First-principles data

PBE run on monoclinic CoNiGeSi (#11), (010) face, film thickness 8.1 Å finished: average DOS within approximately ±0.2 eV of the Fermi level = 0.617 states/eV per atom
WC run on hexagonal zirconium(III) nitride (#194) (remark: doubtful) finished: mean magnitude of the group velocity on the Fermi surface = 5.830 10⁵ m/s